Simulation summary

ordered NdP₀.₅Sb₀.₅ [P4/mmm], in the La₂PSb lattice by LDA (VWN) → density of states N(E) averaged over approximately EF ± 0.2 eV 8.251 states/eV per atom, avg. Fermi velocity vF 0.247 10⁵ m/s, spin polarisation in the vicinity of the Fermi level 97.73 %, largest on-site spin moment 3.173 Bohr magnetons